We ran PBEsol+D3(BJ) on PbSi2C3 (Imm2) (+2.4% axial strain in the [010] direction) and found that its electron effective mass m* is 0.27 m₀.
We ran PBE on SnSiO4 (P-42_1m) ((001) plane strained biaxially by +0.75%) and found that its electron effective mass m* is 0.26 m₀.
When tin nitride (Sn3N4) (I-43d) is calculated with r2SCAN, the electron effective mass m* is 0.09 m₀.
When Ga4Cl7 (R-3m) (at 2 GPa) is calculated with PBEsol, the electron effective mass m* is 0.54 m₀.